We ran HSE on the Cs2NiH4 (100) surface in I4/mmm (film 9.1 angstroms in thickness) and found that its electron affinity is 1.54 eV.

We ran r2SCAN+rVV10 on a sheet of As2OS2 in P1 (1-layer-thick film) and found that its electron affinity is 3.75 eV.